Computed values

rev-vdW-DF2 predicts that CH3CH2OH adsorbed on a (0001) ruthenium surface already carrying 2.5 acetylacetonate groups per square nanometer (1.59 nm² cell, acac: acetylacetonate) (remark: this method missed its lab check on clean surfaces; the clean surface's cell may differ in width) has an adsorption energy relative to that on the clean surface (positive = destabilized) of -0.05 eV.